Compound  Symmetry  System  Method  Remark  Result
Pd3Au3Ga2  P-62m  Ni substituting for Pd, site fraction 1/9  HSE06  -  density of states within about 0.4 eV of the Fermi level 0.325 states/eV per atom
Y2IrSi2  C2/m  -  r2SCAN  -  density of states within about 0.4 eV of the Fermi level 0.556 states/eV per atom
BaMgAgGe2  I-4m2  -  PBEsol  -  density of states within about 0.4 eV of the Fermi level 0.271 states/eV per atom
TiPd2  I4/mmm  Sb substituting for Pd, 1 in 18  MS0  -  density of states within about 0.4 eV of the Fermi level 0.483 states/eV per atom
Y4SiSbTe2  P2/m  neutral Si-on-Te antisite (site 1 of 2), calculated in a cell of 32 atoms  HSE06  -  density of states within about 0.4 eV of the Fermi level 0.175 states/eV per atom
VPtGa  I4mm  neutral Pt vacancy, calculated in a cell of 27 atoms  r2SCAN  -  density of states within about 0.4 eV of the Fermi level 0.664 states/eV per atom
SrMgIrO6  P312  neutral Sr self-interstitial, calculated in a cell of 27 atoms  AM05  -  density of states within about 0.4 eV of the Fermi level 0.637 states/eV per atom
MoAl4  Cm  Bi substituting for Al (site 1 of 7), 8.33% Bi-doped  optPBE-vdW  -  density of states within about 0.4 eV of the Fermi level 0.318 states/eV per atom
MgAg2TeSe4  Imma  neutral Se-on-Ag antisite (site 1 of 2), 32-atom cell  r2SCAN  doubtful  density of states within about 0.4 eV of the Fermi level 0.243 states/eV per atom
Sr3Fe2CoO9  P-3m1  K substituting for Sr (site 2 of 2), site fraction 1/9  SOGGA  -  density of states within about 0.4 eV of the Fermi level 0.354 states/eV per atom; spin polarisation near the Fermi level -47.55 %; net spin moment of the cell 28.8 μB; largest spin moment on one atom 2.750 μB
1T-PtTe2  -  Cl substituting for Te, site fraction 1/18  MS-PBEl  -  density of states within about 0.4 eV of the Fermi level 0.401 states/eV per atom
Rh2CuGe  Fm-3m  neutral Cu-on-Ge antisite, 32-atom cell  OFR2  -  density of states within about 0.4 eV of the Fermi level 0.672 states/eV per atom
YCuP  P63/mmc  neutral P vacancy, calculated in a cell of 24 atoms  mBEEF  -  density of states within about 0.4 eV of the Fermi level 0.499 states/eV per atom
Mo3SnS6Se2  P3m1  neutral S vacancy (site 6 of 6), calculated in a cell of 36 atoms  HSE06  -  density of states within about 0.4 eV of the Fermi level 0.065 states/eV per atom
TiCrIr6  P-6m2  Au substituting for Ir (site 2 of 2), site fraction 1/18  HSE06  -  density of states within about 0.4 eV of the Fermi level 0.419 states/eV per atom
CuHf2Bi3  P-4m2  Sb substituting for Bi (8-fold site), site fraction 1/12  r2SCAN  -  density of states within about 0.4 eV of the Fermi level 0.530 states/eV per atom
Y4SnN2S  P-6m2  neutral N vacancy, calculated in a cell of 32 atoms  r2SCAN  -  density of states within about 0.4 eV of the Fermi level 0.382 states/eV per atom
RuCu6Ni2  Immm  -  HSE06  -  density of states within about 0.4 eV of the Fermi level 0.327 states/eV per atom; spin polarisation near the Fermi level -25.35 %; largest spin moment on one atom 1.407 μB
Sc4AsTe4  C2/m  -  r2SCAN+SOC  -  density of states within about 0.4 eV of the Fermi level 0.351 states/eV per atom
Ru2IrCo  P-6m2  -  r2SCAN  -  density of states within about 0.4 eV of the Fermi level 0.977 states/eV per atom; spin polarisation near the Fermi level 1.34 %; largest spin moment on one atom 1.578 μB
Ca2MnPt4Ga3  P-4m2  -  r2SCAN  -  density of states within about 0.4 eV of the Fermi level 0.379 states/eV per atom; spin polarisation near the Fermi level -3.88 %; largest spin moment on one atom 4.132 μB
Zr2FeNi9  P4/mmm  -  r2SCAN+rVV10  -  density of states within about 0.4 eV of the Fermi level 0.351 states/eV per atom; spin polarisation near the Fermi level -47.36 %; largest spin moment on one atom 3.352 μB
Zr3TiN  R-3m  C substituting for N, site fraction 1/7  LDA  -  density of states within about 0.4 eV of the Fermi level 0.969 states/eV per atom
A15 Ta3Sn  -  Mn substituting for Sn, site fraction 1/8  r2SCAN  -  density of states within about 0.4 eV of the Fermi level 0.900 states/eV per atom
YPd3AuB  P-31m  neutral B self-interstitial, calculated in a cell of 36 atoms  HSE06  -  density of states within about 0.4 eV of the Fermi level 0.300 states/eV per atom
Y5Ge3  P63/mcm  neutral Xe interstitial defect, calculated in a cell of 32 atoms  r2SCAN  -  density of states within about 0.4 eV of the Fermi level 0.604 states/eV per atom
NbMo11Al4  I-42m  neutral Mo vacancy (site 3 of 3), calculated in a cell of 32 atoms  HSE06  -  density of states within about 0.4 eV of the Fermi level 0.399 states/eV per atom
Zr2S3  P-31c  -  GFN1-xTB (tight binding)  doubtful: it relaxed to a cell whose proportions differ from the given one's by over 8%  density of states within about 0.4 eV of the Fermi level 2.623 states/eV per atom
FeCo3Si4  R3  neutral Fe vacancy, 32-atom cell  HSE06  -  density of states within about 0.4 eV of the Fermi level 0.111 states/eV per atom; spin polarisation near the Fermi level 96.64 %; largest spin moment on one atom 1.127 μB
La2CoNiN  P4/mmm  neutral Ni vacancy, calculated in a cell of 30 atoms  AM05  -  density of states within about 0.4 eV of the Fermi level 0.680 states/eV per atom
UNiB4  I4/mmm  C substituting for B (3-fold site), 1 in 32  PBEsol  -  density of states within about 0.4 eV of the Fermi level 0.950 states/eV per atom; spin polarisation near the Fermi level 26.62 %; net spin moment of the cell 7.775 μB; largest spin moment on one atom 0.847 μB
Sc8AgGa2  C2/m  -  HSE06  -  density of states within about 0.4 eV of the Fermi level 0.778 states/eV per atom